tetragonal YRh2Zn2 (100) [P4/mbm, tetragonal], 7.2 Å film | rev-vdW-DF2 | electronic density of states near the Fermi level (within about 0.2 eV) 0.506 states/eV per atom
tetragonal Ag2CuSnSe4 (100) [I-42m, tetragonal], 11.4 Å film | r2SCAN meta-GGA | electronic density of states near the Fermi level (within about 0.2 eV) 0.429 states/eV per atom
Ti4CO [I41md], (110) surface, 7.4 Å film | HSE06 hybrid DFT | electronic density of states near the Fermi level (within about 0.2 eV) 0.637 states/eV per atom
Y5S6 [C2/m], (010) surface, 11.5 Å film | DFT (PBEsol) (remark: doubtful: the average over energy may be far from the value at the Fermi level itself, and can even change the other way) | electronic density of states near the Fermi level (within about 0.2 eV) 0.475 states/eV per atom
orthorhombic MnFe2Ga (100) [Immm, orthorhombic], 8.8 Å film | DFT (PBEsol) | electronic density of states near the Fermi level (within about 0.2 eV) 0.940 states/eV per atom | spin polarization around the Fermi energy 17.73 % | largest local magnetic moment (spin contribution) 3.727 Bohr magnetons
hexagonal TaMo2C (11-20) [P6_3/mmc, hexagonal], 7.5 Å film | HSE03 | electronic density of states near the Fermi level (within about 0.2 eV) 0.632 states/eV per atom
SrNiAl2 [R3m], (11-20) surface, 8.4 Å film | DFT (PBEsol) (remark: doubtful) | electronic density of states near the Fermi level (within about 0.2 eV) 0.629 states/eV per atom
orthorhombic BaPtPdAl2 (110) [Cmme, orthorhombic], 8.9 Å film | HSE06 hybrid DFT | electronic density of states near the Fermi level (within about 0.2 eV) 0.425 states/eV per atom
orthorhombic Ta5Pt [Cmmm, orthorhombic] | DFT (PBEsol) | electronic density of states near the Fermi level (within about 0.2 eV) 0.767 states/eV per atom
tetragonal Nb3Si2 (100) [P4/mbm, tetragonal], 13.4 Å film | optB88-vdW | electronic density of states near the Fermi level (within about 0.2 eV) 0.699 states/eV per atom
tetragonal ordered TiIn0.8Ga0.2 (110) [P4/mmm, tetragonal], 8.3 Å film | HSE06 hybrid DFT | electronic density of states near the Fermi level (within about 0.2 eV) 0.750 states/eV per atom
orthorhombic SrZnGa (100) [Imm2, orthorhombic], 9.2 Å film | HSE06 hybrid DFT | electronic density of states near the Fermi level (within about 0.2 eV) 0.382 states/eV per atom